monolayer InS (GaSe type) on monolayer ZrSe2, antiparallel-stacked, AbC BaaB, site order bottom to top, uppercase = anion, coherently strained layers; optB86b-vdW (remark: not checked against measurements; sensitive to the choice of valence shells); energy relative to AbC AccA stacking: 13.08 meV per unit cell; interlayer separation measured between the facing planes of atoms: 3.053 Å